When the (100) surface of Sr5S4Se in C2/m (18.4 Å film) is calculated with r2SCAN+D3(BJ)-ATM, the VBM depth below vacuum is 3.52 eV.